DFT results

formula; symmetry; system; method; defect formation energy [eV]
MgPd2Zn; I4/mmm; neutral vacant zinc site, 32-atom cell, from the pure elements; DFT-PBEsol; 2.0